With GGA-PBEsol, we obtain for rhombohedral MnRh2Al4 (R-3m) (constrained to the MnCo2Al4 lattice) an electronic DOS in a window of about ±0.2 eV centered on the Fermi energy of 0.346 states/eV per atom, a degree of spin polarisation around EF of -16.55 %, a maximum spin magnetic moment on a single atom of 2.676 Bohr magnetons, a magneto-crystalline anisotropy energy per atom (positive values indicate an easy axis) of 0.007 meV per atom, a magnetocrystalline anisotropy energy per unit volume (positive values favor an easy axis) of 0.091 MJ/m³ and an orbital magnetic moment μL of the most magnetic species of 0.029 Bohr magnetons.
With r2SCAN+SOC, we obtain for tetragonal Pd3Ag2 (P4/mmm) (-1% equibiaxial strain in (001)) an electronic DOS in a window of about ±0.2 eV centered on the Fermi energy of 0.708 states/eV per atom.
Calculations on tetragonal BaPtSi3 (I4mm) with r²SCAN yield an electronic DOS in a window of about ±0.2 eV centered on the Fermi energy of 0.328 states/eV per atom.
With r²SCAN, we obtain for SbS2H (R3m) an electronic DOS in a window of about ±0.2 eV centered on the Fermi energy of 0.621 states/eV per atom and a mean carrier speed at the Fermi energy of 4.393 10⁵ m/s.
With GGA-PBEsol, we obtain for orthorhombic PtPdNi3 (Imm2) an electronic DOS in a window of about ±0.2 eV centered on the Fermi energy of 1.578 states/eV per atom, a degree of spin polarisation around EF of -72.10 % and a maximum spin magnetic moment on a single atom of 0.768 Bohr magnetons.
Calculations on Ca2MgHgAs4 (I-4m2) with LDA yield an electronic DOS in a window of about ±0.2 eV centered on the Fermi energy of 0.189 states/eV per atom.
With r²SCAN, we obtain for orthorhombic Mg2Au2Ga (Immm) (+3% equibiaxial strain in (010)) an electronic DOS in a window of about ±0.2 eV centered on the Fermi energy of 0.288 states/eV per atom, an energy difference ΔE with respect to the unstrained lattice of 12.16 meV per atom and a mean in-plane stress (negative in compression) of 3.594 GPa.
Calculations on monoclinic Ba2Ag2Zn4GaPb (C2) (under uniaxial strain of -2.4% in the [010] direction) with SOGGA yield an electronic DOS in a window of about ±0.2 eV centered on the Fermi energy of 0.450 states/eV per atom, an energy difference ΔE with respect to the unstrained lattice of 1.864 meV per atom and a uniaxial stress σ (positive in tension) of -1.179 GPa.
With vdW-DF3-opt1, we obtain for ZnNiN (P4/mmm) (remark: doubtful: the average over energy may be far from the value at the Fermi level itself, and can even change the other way) an electronic DOS in a window of about ±0.2 eV centered on the Fermi energy of 0.750 states/eV per atom.
Calculations on tetragonal FeCoNi2 (I4/mmm) (+2.4% equibiaxial strain in (001)) with WC yield an electronic DOS in a window of about ±0.2 eV centered on the Fermi energy of 0.778 states/eV per atom, a mean carrier speed at the Fermi energy of 3.046 10⁵ m/s, a degree of spin polarisation around EF of -60.37 % and a maximum spin magnetic moment on a single atom of 2.822 Bohr magnetons.
With HSE, we obtain for orthorhombic In5P2Sb3 (Immm) (+3.38% shear, axes [100] and [001]) an electronic DOS in a window of about ±0.2 eV centered on the Fermi energy of 0.413 states/eV per atom.
With r2SCAN+SOC, we obtain for orthorhombic BaInSn4 (Immm) an electronic DOS in a window of about ±0.2 eV centered on the Fermi energy of 0.355 states/eV per atom.
Calculations on tetragonal FeNi4Zn3 (P4/mmm) (+2% equibiaxial strain in (001)) with GGA-PBEsol yield an electronic DOS in a window of about ±0.2 eV centered on the Fermi energy of 0.537 states/eV per atom, a degree of spin polarisation around EF of -37.31 %, a maximum spin magnetic moment on a single atom of 2.654 Bohr magnetons, a magneto-crystalline anisotropy energy per atom (positive values indicate an easy axis) of 0.002 meV per atom, a magnetocrystalline anisotropy energy per unit volume (positive values favor an easy axis) of 0.025 MJ/m³ and an orbital magnetic moment μL of the most magnetic species of 0.063 Bohr magnetons.
Calculations on W2TiO6 (P-6m2) with GGA-PBEsol yield an electronic DOS in a window of about ±0.2 eV centered on the Fermi energy of 0.201 states/eV per atom.
With v2-sregTM, we obtain for monoclinic Y2PdGe (P2_1/m) an electronic DOS in a window of about ±0.2 eV centered on the Fermi energy of 0.362 states/eV per atom.
With SOGGA, we obtain for hexagonal Nb4Ni3 (P6/mmm) an electronic DOS in a window of about ±0.2 eV centered on the Fermi energy of 1.021 states/eV per atom.
Calculations on monoclinic Ta2Nb7 (C2/m) (under 2 GPa pressure) with LDA yield an electronic DOS in a window of about ±0.2 eV centered on the Fermi energy of 1.449 states/eV per atom.
Calculations on La2AgAuGa4 (Amm2) with r²SCAN yield an electronic DOS in a window of about ±0.2 eV centered on the Fermi energy of 0.360 states/eV per atom.
Calculations on tetragonal Fe6GaTl (P4/mmm) with r²SCAN yield an electronic DOS in a window of about ±0.2 eV centered on the Fermi energy of 0.554 states/eV per atom, a degree of spin polarisation around EF of -37.78 %, an arithmetic mean of the Voigt and Reuss shear moduli of 49.03 GPa, a modulus of elasticity (Hill average) of 131.5 GPa, a c11 of 159.6 GPa and a c12 of 130.2 GPa.
Calculations on trigonal WPtS3Se (P3m1) with r²SCAN yield an electronic DOS in a window of about ±0.2 eV centered on the Fermi energy of 0.150 states/eV per atom.
Calculations on Ir3Co4Ru (Cm) with HSE yield an electronic DOS in a window of about ±0.2 eV centered on the Fermi energy of 0.489 states/eV per atom, a degree of spin polarisation around EF of 12.76 % and a maximum spin magnetic moment on a single atom of 2.215 Bohr magnetons.
With GGA-PBEsol, we obtain for orthorhombic HfPtAu7 (Imm2) an electronic DOS in a window of about ±0.2 eV centered on the Fermi energy of 0.492 states/eV per atom, an arithmetic mean of the Voigt and Reuss shear moduli of 24.65 GPa, a modulus of elasticity (Hill average) of 70.66 GPa, a Voigt-Reuss-Hill Poisson ratio ν_VRH of 0.433, a speed of sound (longitudinal, polycrystalline) of 3.326 km s⁻¹ and a polycrystalline shear wave velocity of 1.142 km s⁻¹.
With HSE, we obtain for HfW2Si2C5 (R3m) (remark: doubtful: the average over energy may be far from the value at the Fermi level itself, and can even change the other way) an electronic DOS in a window of about ±0.2 eV centered on the Fermi energy of 0.227 states/eV per atom.
With HSEsol, we obtain for rhombohedral SbInPAs (R3m) (remark: doubtful: the cells may differ in a second way, such as a distortion that only some of them made, so their differences needn't come from the stated change) an electronic DOS in a window of about ±0.2 eV centered on the Fermi energy of 0.077 states/eV per atom.
With GGA-PBEsol, we obtain for CrB-type ScSi (+1% equibiaxial strain in (100)) an electronic DOS in a window of about ±0.2 eV centered on the Fermi energy of 0.542 states/eV per atom, a mean carrier speed at the Fermi energy of 4.185 10⁵ m/s, an energy difference ΔE with respect to the unstrained lattice of 2.551 meV per atom and a mean in-plane stress (negative in compression) of 2.163 GPa.
With WC, we obtain for tetragonal SrMg2Hg2 (I4/mmm) (+2.4% equibiaxial strain in (100)) (remark: doubtful: the k-mesh, or the interpolation on it, may be too coarse) an electronic DOS in a window of about ±0.2 eV centered on the Fermi energy of 0.559 states/eV per atom.
With GGA-PBEsol, we obtain for CoAg2PdIn2 (P3m1) an electronic DOS in a window of about ±0.2 eV centered on the Fermi energy of 0.629 states/eV per atom, a degree of spin polarisation around EF of -36.51 % and a maximum spin magnetic moment on a single atom of 1.087 Bohr magnetons.
Measurements on Fe3Sn (D0_19, P63/mmc) find an ordered moment of 2.27 μB (for Fe, 77 K). With SOGGA, we obtain for hexagonal Fe3Sn (P6_3/mmc) (parallel (FM) spin order) an electronic DOS in a window of about ±0.2 eV centered on the Fermi energy of 0.643 states/eV per atom, a degree of spin polarisation around EF of -8.29 % and a maximum spin magnetic moment on a single atom of 2.200 Bohr magnetons.
Calculations on trigonal Co3AgAl4 (P3m1) (constrained to the Co3CuAl4 lattice) with HSE yield an electronic DOS in a window of about ±0.2 eV centered on the Fermi energy of 0.240 states/eV per atom, a degree of spin polarisation around EF of 18.98 % and a maximum spin magnetic moment on a single atom of 1.941 Bohr magnetons.
Calculations on V4CoNi4 (I4/mmm) with LDA yield an electronic DOS in a window of about ±0.2 eV centered on the Fermi energy of 1.379 states/eV per atom.
With GGA-PBEsol, we obtain for rhombohedral KErO2 (R-3m) (under uniaxial strain of +0.8% in the [0001] direction) (remark: doubtful: the run may have ended in a false, metastable or unconverged electronic or spin state) an electronic DOS in a window of about ±0.2 eV centered on the Fermi energy of 1.429 states/eV per atom, a mean carrier speed at the Fermi energy of 0.480 10⁵ m/s and a degree of spin polarisation around EF of -100 %.
Calculations on CoCuAl (I4mm) (+0.75% uniaxial strain along [100]) with WC yield an electronic DOS in a window of about ±0.2 eV centered on the Fermi energy of 0.479 states/eV per atom and a mean carrier speed at the Fermi energy of 3.898 10⁵ m/s.